Calculated properties

ScInN2 in R-3m; PW91; hole mass (harmonic mean over directions) 0.421 m_e
4H-SiC, biaxial ε$_{∥}$ = -1.5%, (10-10) plane; GFN1-xTB (tight binding); hole mass (harmonic mean over directions) 0.906 m_e; energy relative to the unstrained cell 7.386 meV/atom; mean in-plane stress, positive in tension -7.095 GPa; vs observed: unstrained SiC (4H, P63mc): hole mass 1 m_e (density-of-states)
GeSi$_{5}$N$_{8}$ in Pm, -3% equibiaxial strain in (010), other strain components zero; r2SCAN meta-GGA; hole mass (harmonic mean over directions) 0.994 m_e; energy relative to the unstrained cell 39.02 meV/atom; mean in-plane stress, positive in tension -20.05 GPa
GeSiO$_{4}$ in Pmn2$_{1}$; GLLB-SC; hole mass (harmonic mean over directions) 1.300 m_e